Q: What does DFT-PBEsol give for Hf3ZrAl2 (P-3m1)?
A: The bulk modulus is 117 GPa.

Task: estimate the PET-MAD-S 1.6 (machine-learned potential) result for Sc4Ga2AlBN8 (P1).
Answer: bulk modulus 121 GPa

Q: What does MACE-MPA-0 (machine-learned potential) give for Cd2Hg2ZnSe4S (Cm)?
A: The bulk modulus is 43 GPa.

Q: What does SevenNet-l3i5 (machine-learned potential) give for ZrNiCuSi2 (I-4m2, #119)?
A: The bulk modulus is 161 GPa.

Q: What does DFT-PBEsol give for Ga5AlP4As2 (Pm, #6)?
A: The bulk modulus is 80 GPa.

Task: estimate the MACE-MPA-0+D3(BJ) (machine-learned potential) result for Ti6InGaSe (F-43m, #216).
Answer: bulk modulus 123 GPa

Q: What does PET-OMat-S (machine-learned potential) give for YScPt2 (Fm-3m)?
A: The bulk modulus is 120 GPa.

Q: What does MACE-MPA-0 (machine-learned potential) give for Mn12Si3Ge (Pm-3m, #221)?
A: The bulk modulus is 149 GPa.

Task: estimate the MACE-MPA-0 (machine-learned potential) result for ZrInSb2 (Amm2).
Answer: bulk modulus 67 GPa

Q: What does rVV10 give for NbAsSe5 (P21/m, #11)?
A: The bulk modulus is 36 GPa.

Q: What does DFT-PBEsol give for Cu4SnPb7 (P-43m, #215)?
A: The bulk modulus is 60 GPa.

Q: What does DFT-PBEsol give for LaCuIrGe2 (I-4m2, #119)?
A: The bulk modulus is 122 GPa.

Q: What does SevenNet-0+D3(BJ) (machine-learned potential) give for K2SrZn2Se2S2 (Cm, #8)?
A: The bulk modulus is 27 GPa.

Q: What does SevenNet-l3i5 (machine-learned potential) give for HfZrBi (Pnma)?
A: The bulk modulus is 97 GPa.

Task: estimate the DFT-PBEsol result for Ru3Rh2CoAl6 (Immm, #71).
Answer: bulk modulus 213 GPa

Q: What does PET-OMAD-S+D3(BJ) (machine-learned potential) give for ScBiTe3 (R3m)?
A: The bulk modulus is 47 GPa.

Q: What does DFT-PBEsol give for Ir4CuAuZn6 (C2/m, #12) (remark: doubtful: it relaxed to a cell whose proportions differ from the given one's by over 8%)?
A: The bulk modulus is 201 GPa.

Q: What does Stillinger-Weber (force field) give for Zn3CdSSeTe2 (Amm2)?
A: The bulk modulus is 67 GPa.

Task: estimate the SevenNet-0 (machine-learned potential) result for Sr2AsBr (I41/amd, #141).
Answer: bulk modulus 39 GPa

Q: What does rVV10 give for HfTaSe2Te2 (Cm, #8)?
A: The bulk modulus is 36 GPa.

Q: What does DFT-PBEsol give for Mg2SnSiAs4 (I-4, #82)?
A: The bulk modulus is 56 GPa.

Q: What does DFT-PBEsol give for Ca2Pd6Ge3 (P-62m)?
A: The bulk modulus is 108 GPa.

Q: What does r2SCAN+D3(BJ) give for Sb2SSe2 (Cm)?
A: The bulk modulus is 36 GPa.

Q: What does rVV10 give for Ir2I5Br (Cm, #8)?
A: The bulk modulus is 25 GPa.

Task: estimate the DFT-r2SCAN result for Co2Cu2In2BiSb (Pm, #6).
Answer: bulk modulus 106 GPa

Q: What does DFT-HSE06 give for BaMgO2 (P3121, #152)?
A: The bulk modulus is 86 GPa.

Q: What does SevenNet-0 (machine-learned potential) give for VNi5 (C2/m, #12)?
A: The bulk modulus is 184 GPa.

Task: estimate the PET-OMat-S (machine-learned potential) result for TaV4Si (Cmmm, #65).
Answer: bulk modulus 183 GPa

Q: What does PET-MAD-S 1.6 (machine-learned potential) give for Pt5Ge2 (C2/c) (remark: doubtful)?
A: The bulk modulus is 197 GPa.

Task: estimate the DFT-r2SCAN result for Pd8TeS (P-4, #81).
Answer: bulk modulus 148 GPa

Task: estimate the DFT-PBEsol result for Mg3PdCu (Cmcm, #63).
Answer: bulk modulus 67 GPa

Task: estimate the PET-MAD-S 1.6 (machine-learned potential) result for Li2RaSnSe4 (I-42m, #121).
Answer: bulk modulus 37 GPa